{"compound": "CaB2Se4", "space_group": "Cccm", "method": "r2SCAN", "remark": "doubtful", "reciprocal of the direction-averaged inverse hole effective mass [m0]": 0.532}
{"compound": "Na1 Rb1 S4 Sb2", "space_group": "C2", "method": "MS2", "reciprocal of the direction-averaged inverse hole effective mass [m0]": 0.831}
{"compound": "Sc2In3GaN6", "space_group": "C2/m", "method": "LDA", "reciprocal of the direction-averaged inverse hole effective mass [m0]": 0.594}
{"compound": "Al4 Ga1 Sb5", "space_group": "I-4", "method": "r2SCAN", "reciprocal of the direction-averaged inverse hole effective mass [m0]": 0.177}